Crystal, Space group, System, Method, Remark, Result
CdCuS2, "R3m, No. 160", -, revPBE, -, density of states N(E) averaged over approximately EF ± 0.2 eV 0.602 states/eV per atom; mean carrier speed at the Fermi energy 3.593 10⁵ m/s
Nb3VSe8, "P3m1, No. 156", -, HSEsol, -, maximum site-projected spin moment 1.237 μB
BiInSe3, -, "ultrathin sheet, both in-plane lattice constants changed by +0.75%", MACE-MPA-0 (machine-learned potential), without LO-TO splitting, top zone-centre optical mode 214 1/cm
L10 TiGa, -, at 3 gigapascals, r2SCAN+rVV10, -, density of states N(E) averaged over approximately EF ± 0.2 eV 0.614 states/eV per atom; mean carrier speed at the Fermi energy 4.699 10⁵ m/s
CuCl2, -, ultrathin sheet, PBEsol+U, doubtful: it relaxed to a cell whose proportions differ from the given one's by over 8%, electron affinity χ 6.04 eV
Pb2CGe, "P-4m2, No. 115", -, DFT-r2SCAN, -, volume 25.0 Å^3/atom
Ge3Si3N8, R3, -4.5% biaxial strain in the (0001) plane, GLLB-SC, -, calculated smallest direct gap 5.265 eV
Fe2HgN2O8, Fddd, -, PBE+U, -, lattice parameter along the a axis 7.030 Å; cell length b 11.12 Å; cell length c 15.26 Å
ZrCo3B2, "P6/mmm, No. 191", +1% axial strain in the [11-20] direction, DFT-r2SCAN, -, lowest optical phonon frequency at Γ (imaginary shown as negative) 151.7 1/cm
La2ScAlO6, "C2/m, No. 12", -, DFT-r2SCAN, -, volume 12.1 Å^3/atom
Ga3Al3P5As, "P3m1, No. 156", under biaxial strain of +1% in the (0001) plane, DFT-PBEsol, -, strain component in the direction normal to (0001) -0.433 %
KSrIn3P4, "P-43m, No. 215", -, DFT-PBE, -, volume 30.6 Å^3/atom